transition-state theory on ωB97M-V//r²SCAN+rVV10 gives the reaction O-[C8H11O2Si]* + Hf(NMe2)4 → O-Hf(NMe2)3* + [C8H11O2Si]NMe2 (Hf(NMe2)4 = tetrakis(dimethylamido)hafnium) at a full inhibitor layer of trimethoxy(phenyl)silane (bound by SiPh(OMe)3 + H* → SiC8H11O2* + CH4O; 2.1 per nm²) on non-crystalline SiO2 with 4.1 surface OH groups per square nanometer (A = 1.45 nm², P = 10 Pa) (remark: not checked against measurements; one patch of a glass that a learned potential made; the slab has a lower form; with estimated vibrations) a log₁₀ of the net reaction rate per surface site (s⁻¹) at 150 °C, side reactions ignored of -8.3, a log₁₀ of the net reaction rate per surface site (s⁻¹) at 250 °C, side reactions ignored of -8.1 and a log₁₀ of the net reaction rate per surface site (s⁻¹) at 350 °C, side reactions ignored of -7.9.
transition-state theory on HSE06-D3(BJ)//r²SCAN+rVV10 gives the reaction N-H* + SiH(NMe2)3 → N-SiH(NMe2)2* + HNMe2 (SiH(NMe2)3 = tris(dimethylamino)silane) on amorphous Si3N4 film surface with NH2 and NH site densities of 4.3 and 4.3 nm⁻², respectively (A = 1.16 nm², P = 10 Pa) (remark: r2SCAN+rVV10 missed its lab check on sticking probabilities; its edge-sharing tetrahedra may be unusually reactive; one patch of a glass that a learned potential made; the adsorbed and transition states count from slightly different forms of the surface; the slab has a lower form) a log₁₀ of the net reaction rate per surface site (s⁻¹) at 150 °C, side reactions ignored of -7.4, a log₁₀ of the net reaction rate per surface site (s⁻¹) at 250 °C, side reactions ignored of -6.5, a log₁₀ of the net reaction rate per surface site (s⁻¹) at 350 °C, side reactions ignored of -5.9 and a log₁₀ of the net reaction rate per surface site (s⁻¹) at 450 °C, side reactions ignored of -5.4.
transition-state theory on r²SCAN+rVV10 gives the reaction [C2H5O]* + Ru(EtCp)2 → EtCp* + [C2H5O]Ru(EtCp) (Ru(EtCp)2 = bis(ethylcyclopentadienyl)ruthenium) at a full inhibitor layer of ethanol (bound by EtOH + OH* → C2H5O* + H2O; 5.9 per nm²) on amorphous HfO2 with 6.7 OH per nm² (1.19 nm² cell, gas at 10 Pa) (remark: not checked against measurements; an inhibitor lifts off the surface, over an unknown barrier; from a constrained structure, not a true saddle; one patch of a glass that a learned potential made; the final products' energy is unknown; with estimated vibrations) a log₁₀ of the net reaction rate per surface site (s⁻¹) at 150 °C, side reactions ignored of -50.9, a log₁₀ of the net reaction rate per surface site (s⁻¹) at 250 °C, side reactions ignored of -41.6 and a log₁₀ of the net reaction rate per surface site (s⁻¹) at 350 °C, side reactions ignored of -35.2.